Calculated properties

| compound | symmetry | case | theory | remark | result |
|---|---|---|---|---|---|
| As on Ga's site with added H near the interface of Al2O3 on cation-terminated In0.5Ga0.5As(001) | - | 3.1 Å into the In0.5Ga0.5As from interface 1, the upper cation-terminated (001) face of In0.5Ga0.5As against Al2O3 | HSE06 hybrid DFT | one site in one model; the passivant doesn't stay bonded at the defect; not checked against measurements | H binding energy, E_F at the valence band top of In0.5Ga0.5As, reference interstitial H 7.3 Å into In0.5Ga0.5As, positive when bound 0.22 eV; binding energy (positive if bound) relative to interstitial H 7.3 Å into the In0.5Ga0.5As, Fermi level at mid-gap of In0.5Ga0.5As 0.71 eV |
| Ru_Sc substitutional defect at the coincidence-site interface of Al3Sc(111) and TiN(111), the latter Ti-terminated | - | one solute atom per 0.87 nm², matched at 1:4 surface cells, rotated by 0°, TiN strained by -3.4% and -3.4% | RPBE | the same calculation in r2SCAN missed its lab check; an idealized interface, with no sites tried inside the TiN; the conductor would break within itself first | Rice-Wang ΔW_sep per solute, solute retained on the cleaved Al3Sc surface (< 0 embrittling) 0.22 eV |
| MgZnO2 | Pmc21 | Au on Zn's site, an ordered alloy, in the growth that favours it most, with chemical potentials relative to the elements of 0 eV for Au and -2.18 eV for Zn | r2SCAN with HSE06 band edges | the host itself is unstable; the chemical potentials are unsure; not checked against measurements | E_f(q = +2, E_F = E_VBM) 0.78 eV; E_f(q = +1, E_F = E_VBM) 1.71 eV; E_f(q = 0, E_F = E_VBM) 2.91 eV; E_f(q = -1, E_F = E_VBM) 5.13 eV; formation energy ΔE_f with the Fermi level at the center of the bandgap 2.91 eV |
| ruthenium (0001) surface, bare before adsorption, with 5.3 × 10¹⁴ I atoms/cm² adsorbed | - | removal of one surface atom as RuI3(g), 0.76 nm² cell | r2SCAN+rVV10 | not checked against measurements; an upper bound | removal energy at the easiest site found, with any ligands taken from the surface 11.31 eV |
| the reaction CNH2* → NH2* + C* on Co/Si-terminated CoSi2(110) | - | - | harmonic transition-state theory on rev-vdW-DF2 | this method missed its lab check on barriers | log10 of the forward rate coefficient in s⁻¹ at 200 °C -2.7; log10 of the forward rate coefficient in s⁻¹ at 300 °C -0.1; log10 of the forward rate coefficient in s⁻¹ at 400 °C 1.8; log10(k_rev/s⁻¹) at 300 °C, per site at unit coverages -2.8 |
| Mn substituting for Al at the coincidence interface of NiAl(110) with Ta-terminated WC-type TaN(0001) | - | one solute atom per 1.51 nm², matched at 13:20 surface cells, rotated by 16.1°, TaN strained by 1.5% and -0.6% | GGA-PBEsol | the same calculation in r2SCAN missed its lab check; an idealized interface, with no sites tried inside the TaN; the conductor would break within itself first | Rice-Wang ΔW_sep per solute, solute retained on the cleaved NiAl surface (< 0 embrittling) 0.41 eV |
| β-Si3N4 | P63/m | S on N's site, charge -3, C1 but nearly Cs symmetry, atom: the defect's S, with 2 Si and 1 N as neighbours | r2SCAN meta-GGA | - | largest principal self-force constant with all other atoms frozen 19.9 eV/Å²; intermediate principal value of the onsite force-constant tensor Φ_ii (all other atoms clamped) 16.9 eV/Å²; minimum principal value of the onsite force-constant tensor Φ_ii (all other atoms clamped) 3.89 eV/Å² |
| amorphous Ga-Zn oxide (Ga:Zn = 1:2) | - | O atom (bonded to 1 Ga and 3 Zn; 3.22 Å from the defect) at an O vacancy (charge +2; the missing O was bonded to 1 Ga and 2 Zn; nearest metals Zn at 2.3 Å, Zn at 2.6 Å, Ga at 2.9 Å, Zn at 3.1 Å and Zn at 3.1 Å) | LAK on r2SCAN geometries | such values missed their lab check; a learned potential made the glass | NQCC C_Q for ¹⁷O -3.19 MHz |
| freestanding ZrO2 membrane with (111) faces and 6 cation layers, derived from the polar oIII polymorph (Pca2_1) | - | polar axis c, 1×2 cell, with 2 × (OH⁻ added on the positive face and H⁺ added on the negative face), doped with 2 Al for Zr and 1 O vacancy per 92 Å² cell, dopants in the outermost cation layer at the polarization's negative face | one-shot HSE06 on r2SCAN+rVV10 orbitals and geometries | the same calculation in r2SCAN+rVV10 missed its lab check; includes a lasting rearrangement of the host | segregation energy E_seg relative to the slab centre (negative = favourable) -1.111 eV per Al |
| β-gallium(III) oxide | - | complex of a Ti-on-Ga substitution and H in an interstitial position, charge +1, spin 1/2, on the Ga site with 6 O at a mean 2.00 Å, about C1 symmetry, nucleus: O with 2 Ga at 1.83 to 1.93 Å and 1 Ti at 1.99 Å, 1.99 Å from the atom with the most spin | r2SCAN on HSE06 geometries | in a test radical the isotropic part was over 25% off the all-electron value | a_iso(¹⁷O) 1.57 MHz; axial component of the ¹⁷O hyperfine tensor, (A∥ − A_iso)/2 -2.39 MHz |
| gaseous TiCp2Me | - | name: bis(cyclopentadienyl)(methyl)titanium | binary-encounter-Bethe (BEB) theory on G0W0 levels//ωB97X-D3(BJ) | not checked against measurements | Maxwellian electron-impact ionization rate coefficient at T_e = 2 eV 1.6e-15 m³/s; Maxwellian electron-impact ionization rate coefficient at T_e = 3 eV 1e-14 m³/s; Maxwellian electron-impact ionization rate coefficient at T_e = 5 eV 5.4e-14 m³/s; Maxwellian electron-impact ionization rate coefficient at T_e = 10 eV 2.5e-13 m³/s |
| luzonite Ga0.75Al0.25As | - | Ni-on-Al substitution, an ordered alloy | HSE06 hybrid DFT | less sure for a partly filled d or f shell; this method missed its lab check | charge-state transition level (0/-) referenced to the VBM 0.24 eV; charge-state transition level (0/-) under the CBM 1.43 eV |